DFT results

[SevenNet-l3i5 (machine-learned potential)] NbTaAsO7F in #38 (remark: without LO-TO splitting): ω_max(Γ) = 739 1/cm